* SnSiO4 in C2, (100) surface, 10.0 Å film: DFT (PBEsol) (remark: doubtful: it includes the strain energy of another functional's geometry) surface energy 1.36 J/m²
* YScInN3, (110) thin film, about 10 Å thick: LAK VBM depth below vacuum 3.93 eV
* TiPtSe2Te2 in Pm, neutral Ti vacancy defect, 24-atom cell, from the pure elements: MACE-MPA-0 (machine-learned potential) (remark: doubtful: it includes the strain energy of another functional's geometry) energy of formation 2.98 eV
* ZnAl2O4 spinel in Fd-3m, Ga substituting for Zn, 25% Ga: r2SCAN meta-GGA lattice parameter a 8.125 Å, mean dopant-site bond length (CN = 4) 1.983 Å, volumetric strain based on volume per atom 1.649 %
* YIn2AlO6 in R3, neutral In on the Y site, 40-atom cell, from the pure elements: RPBE (remark: doubtful: it includes the strain energy of another functional's geometry) energy of formation 4.91 eV
* AuAg in R-3m, (11-20) surface, 5.8 Å film: DFT (PBEsol) workfunction 4.64 eV
* TaMoCN in P3m1, neutral N vacancy defect, 36-atom cell: DFT (PBE) average outward breathing displacement of the defect's nearest neighbours 0.061 Å, maximum atomic displacement in the host lattice 0.089 Å
* Mg3Zn5O8 in Pm, Cu at the Mg position (site 2 of 3), 1 in 6: DFT (PBEsol) cell spin magnetic moment 0.999 μ_B, largest atomic spin magnetic moment 0.574 μ_B
* RbAgIn2Br8 in P-1: r2SCAN meta-GGA (remark: doubtful: the cell and its end members may not have kept one structure) mixing energy relative to RbInBr4 and AgInBr4 in the P21/c structure 6.314 meV/atom
* Lu2Si4TaNbO16 in P-4m2: MACE-MPA-0 (machine-learned potential) compression modulus 203 GPa
* CoNiCuAl3 in Amm2, (010) surface, 4.1 Å film: EAM (force field) surface energy 1.19 J/m²
* LiC in Immm, (100) facet, 9.1 Å film: r2SCAN meta-GGA calculated direct gap Eg,dir 3.804 eV